hexagonal TiF in P6_3mc, No. 186, at p = 10 GPa
functional: PBE
magnetic moment per atom: 0.42 Bohr magnetons per atom

orthorhombic MgCr2O4 in Cmc2_1, No. 36, uniaxial strain ∥ [001]: +1%, transverse dimensions constant
functional: PBE
average electron effective mass: 2.03 m₀

rhombohedral ordered Hf0.4Zr0.2Ti0.4N in R3m, No. 160
functional: LDA
DOS within ~0.2 eV of EF: 0.337 states/eV per atom

cubic Pb in Fd-3m, No. 227, at p = 1.5 GPa
functional: r2SCAN+rVV10
bulk modulus B0: 39 GPa
measured: Pb (Fm-3m) at ambient pressure: bulk modulus 41 GPa (approximate)

orthorhombic ScLuAl2O6 in Pmma, No. 51
functional: PBE
average electron effective mass: 1.60 m₀

monoclinic V9Co3InGa3 in Pm, No. 6
functional: PBE
magnetic moment per atom: 0.00 Bohr magnetons per atom

sederholmite (NiSe)
functional: r2SCAN
DOS within ~0.2 eV of EF: 0.622 states/eV per atom
average band velocity magnitude at EF: 4.149 10⁵ m/s

monoclinic CSi3O8 in C2, No. 5
functional: SevenNet-l3i5+D3(BJ) (machine-learned potential)
bulk modulus B0: 33 GPa

TiTa2NbC4 in P2/m, +1.5% biaxial strain in the (001) plane, other dimensions held
functional: r2SCAN
average distance from each atom to its closest neighbor: 2.236 Å
min. Ta–1NN distance: 2.230 Å
longest Ta–neighbour distance in the first coordination sphere: 2.249 Å

CrPbO4 in Cmmm, -0.5% biaxial strain in the (001) plane
functional: PBEsol
longest Pb–neighbour distance in the first coordination sphere: 2.195 Å
(001) out-of-plane strain: 0.389 %

monoclinic Ge3Sc2Se3Te3 in C2/m, No. 12
functional: r2SCAN
remark: doubtful: it includes the strain energy of another functional's geometry
ΔHf: -0.70 eV atom⁻¹

trigonal WMo5N6 in P-3m1, No. 164
functional: PBE
DOS within ~0.4 eV of EF: 0.484 states/eV per atom

normal spinel MgGa2O4, (001) plane strained biaxially by +3%
functional: revPBE
V/N: 11.5 Å³ per atom

InGaSSe, sheet, +2% uniaxial strain along a shortest lattice vector
functional: HSE03
remark: doubtful
EA: 4.46 eV

monoclinic Ta4Ru2N3 in C2/m, No. 12, (001) plane strained biaxially by +1.5%
functional: r2SCAN
longest Ru–neighbour distance in the first coordination sphere: 2.243 Å
(001) out-of-plane strain: -1.435 %

trigonal ordered GaTe0.25Se0.5S0.25 in P3m1, No. 156
functional: r2SCAN+D4
lowest optical phonon frequency at Γ (imaginary shown as negative): 17.88 1/cm